Computed values

At the HSE06 level, PdAu2Zn2 intermetallic (space group R-3m) (external pressure of 6 GPa) shows a computed band gap of 0.00 eV.